r2SCAN+U gives V2CaO4 [P21/c] a second-order elastic constant C46 of -3.1 GPa.
r2SCAN+rVV10 gives PrHAt2 [R3m] an energy separation between the two highest valence bands of 0.11 eV.
r²SCAN gives In2Cu2Mg [Pmmn] a perceptual lightness L* of 82, a colour parameter a* of 2, a b* (CIELAB color) of -6 and a chroma C* of 6.
HSE gives Au2Na3KP2 [Pm] a theoretical band gap Eg of 0.95 eV.